DFT results

We ran r2SCAN on Ca$_{2}$BeH$_{6}$ [Fm$\bar{3}$m] and found that its energy above the convex hull of competing phases is 53 meV atom⁻¹.
When NpO3 [I4/mcm] is calculated with r2SCAN, the energy above the convex hull of competing phases is -68 meV atom⁻¹.
We ran r2SCAN+rVV10 on BaAsS$_{3}$ [P2$_{1}$/c] and found that its energy above the convex hull of competing phases is 47 meV atom⁻¹.
When Th(NH$_{2}$)N [P2$_{1}$/c] is calculated with r2SCAN+rVV10, the energy above the convex hull of competing phases is -43 meV atom⁻¹.
When Rb$_{3}$TlNb$_{4}$N$_{8}$ [P2$_{1}$2$_{1}$2$_{1}$] is calculated with r2SCAN, the energy above the convex hull of competing phases is 28 meV atom⁻¹.
We ran r2SCAN on Na$_{3}$B$_{7}$O$_{12}$ [I$\bar{4}$3d] and found that its energy above the convex hull of competing phases is 75 meV atom⁻¹.
When RbNaMoO$_{4}$ [I$\bar{4}$] is calculated with r2SCAN, the energy above the convex hull of competing phases is 44 meV atom⁻¹.
We ran r2SCAN on Ag$_{3}$Cd$_{2}$ [P$\bar{3}$m1] and found that its energy above the convex hull of competing phases is 50 meV atom⁻¹ and its density of states at the Fermi energy is 0.31 per eV per atom.
When KTl$_{2}$InCl$_{4}$ [Imm2] is calculated with r2SCAN+rVV10, the energy above the convex hull of competing phases is 36 meV atom⁻¹.
We ran r2SCAN+rVV10 on Tl$_{2}$AlTeI$_{3}$ [P2$_{1}$] and found that its energy above the convex hull of competing phases is 56 meV atom⁻¹.
We ran r2SCAN+rVV10 on PbCuI3 [P-3m1] and found that its energy above the convex hull of competing phases is 33 meV atom⁻¹.
We ran r2SCAN on La2CuGaSi [Cmcm] and found that its energy above the convex hull of competing phases is 18 meV atom⁻¹ and its density of states at the Fermi energy is 0.54 per eV per atom.
We ran r2SCAN on BeSiN$_{2}$ [P4$_{1}$2$_{1}$2] and found that its energy above the convex hull of competing phases is 27 meV atom⁻¹.
When Na$_{8}$AuSc$_{7}$O$_{16}$ [C2/m] is calculated with r2SCAN, the energy above the convex hull of competing phases is 43 meV atom⁻¹.
When NaNi$_{3}$O$_{6}$ [C2/m] is calculated with r2SCAN+U, the energy above the convex hull of competing phases is 12 meV atom⁻¹.
We ran r2SCAN on SnClF [P4/nmm] and found that its energy above the convex hull of competing phases is 58 meV atom⁻¹.